At the r2SCAN with a full core hole level, an O atom (of a hydroxyl; neighbours Ga at 1.93 Å (which has 4 O), Ga at 2.05 Å (5 O), In at 2.57 Å (5 O); H at 0.982 Å; 0.98 Å from the defect) at interstitial H (charge +1; as a hydroxyl; nearest metals Ga at 2.3 Å, Ga at 2.5 Å, In at 3.2 Å, Ga at 3.4 Å and In at 3.5 Å) in a-InGaZnO4 (cooling rate 270 K/ps) (broadening of 1 eV, energy axis shifted so the ZnO peak matches experiment) (remark: not checked against measurements; a learned potential made the glass; includes a lasting rearrangement of the glass) shows a peak cross-section of the O K-edge absorption (the only peak) of 2.40 Mb.